According to r²SCAN, an O atom (bonded to 1 In and 2 Ga; 3.00 Å from the defect) at an O vacancy (charge +2; the missing O was bonded to 3 In and 1 Ga; nearest metals Ga at 1.9 Å, In at 2.3 Å, In at 2.5 Å, In at 2.5 Å and In at 3.4 Å) in amorphous indium gallium oxide with an atomic In:Ga ratio of 3:1 (remark: not checked against measurements; a learned potential made the glass; includes a lasting rearrangement of the glass; without the cell's charged background, about 0.2 eV higher per unit of positive charge; with the core hole its sign may differ) has an initial-state O 1s binding-energy shift (relative to its element's mean in the defect-free film) of 0.03 eV and an initial-state O 1s binding-energy shift (relative to the same atom without the defect) of 0.16 eV.
At the RPBE level, Ag self-diffusion along the Σ11 (113)[1-10] symmetric tilt grain boundary in fcc Ag (remark: the same calculation in r2SCAN missed its lab check) shows a migration barrier of the Ag vacancy (along [1-10]) of 0.17 eV, a migration barrier of the Ag vacancy (along [33-2]) of 0.50 eV and a migration barrier of the Ag self-interstitial (along [1-10]) of 0.30 eV.
At the r²SCAN level, Zr at the Cu/TiN coincidence phase boundary with (111) planes facing each other and Ti-terminated TiN (solute coverage 1 atom per 0.66 nm², 4:3 coincidence cell, 30° rotation, TiN strained -2.4% and -2.4%) (remark: not checked against measurements; an idealized interface, with no sites tried inside the TiN; the conductor would break within itself first) shows a free-surface segregation energy from a substitutional site in bulk Cu (negative if bound) (solute on the Cu fracture surface) of -0.36 eV.
At the DD-r2SCAN level, the Fe$_{\mathrm{i}}$ defect in 4H-SiC (lowest-energy configuration for each charge state) (remark: not checked against measurements) shows a lowest principal value of the elastic dipole (positive if it expands the crystal) (charge 0) of 12.1 eV, a middle principal value of the elastic dipole (positive if it expands the crystal) (charge 0) of 15.2 eV and a highest principal value of the elastic dipole (positive if it expands the crystal) (charge 0) of 15.2 eV.
According to r2SCAN+rVV10, a shorted capacitor of wurtzite Al0.67Sc0.33N (0001) between Ta(110) electrodes (8 cation planes thick, ordered alloy with zigzag chains of the rarer cation, bcc Ta strained to fit the film, single domain, at the interface that the polarization points toward) (remark: not checked against measurements; the electrode is strained by up to 5.2%; an interface reacted) has a distance from the film's outermost cations to the electrode's first plane of 2.44 Å, a buckling of the electrode's first plane of 0.53 Å, a Bader charge of the nearer half of the electrode of -0.67 e/nm², a mean Bader charge of the film's outermost N of -2.22 e and a greatest height of the film's N beyond its outermost cations of -0.42 Å.
At the HSE06-D3(BJ)//r2SCAN+rVV10 level, the ligand transfer F* + SiCl4 → Cl* + SiFCl3, which hands Cl to a top Zr atom (originally bonded to 5 F and 3 O) on fluorinated monoclinic ZrO2(-111), with 18.0 F per nm² (1.33 nm² cell) (remark: r2SCAN+rVV10 missed its lab check on barriers; a higher saddle may lie on the way; includes a rearrangement after desorption; the starting site has a lower form; the surface is metastable, as it has a lower form) shows an overall barrier (largest rise from any state to a later one, desorption included) of 0.98 eV.
At the r²SCAN level, an O atom (bonded to 1 In, 1 Ga and 1 Zn; 2.86 Å from the defect) at an O vacancy holding one H (charge +1; as H on metal; the missing O was bonded to 1 In, 1 Ga and 2 Zn; nearest metals Zn at 2.0 Å, Zn at 2.0 Å, In at 2.5 Å, Ga at 2.9 Å and Ga at 3.2 Å) in amorphous In-Ga-Zn oxide (In:Ga:Zn = 3:1:2) (remark: such values missed their lab check; a learned potential made the glass) shows a quadrupole coupling C_Q of ¹⁷O of 5.28 MHz and a field-gradient asymmetry η of 0.57.
At the r2SCAN+rVV10 level, a gain peak (mostly the Ge-H stretch of GeH bonded to Ge and two Si) in the infrared difference spectrum (after less before, reacting groups only, field normal to the surface, 20 cm-1 line width) of the step GeH4(g) → GeH3* + H* (at the two atoms of one dimer (bare Ge and bare Ge)) on Si(001)-(2×1):H surface (termination intact outside the sites involved) (2.4 nm² surface cell) (remark: not checked against measurements; this method's intensities are noisy on Si and Ge, and weak ones by twofold or more; the product may have lower forms) shows an infrared intensity gained (per cell, as that of one line of the same height) of 21 km/mol.